Computed values

Compound  Space group  Theory  Calculated bandgap [eV]
rhombohedral InSrBaSbO6  No. 146  HSE06  3.19
monoclinic SnHfRb2Cs6O8  No. 4  r2SCAN  3.17